Simulation summary

| crystal | space group | theory | remark | net moment [μB per atom] |
|---|---|---|---|---|
| cubic Sc2CO | Fd-3m, cubic | r²SCAN | - | 0.00 |
| monoclinic KBa14GdSc16O40 | Pm, monoclinic | r²SCAN | the magnetic order is undecided | 0.10 |
| KMgBi | Pnma | r²SCAN | - | 0.00 |
| monoclinic Cu2Ge3O8 | C2/m, monoclinic | r²SCAN+U+rVV10 | - | 0.00 |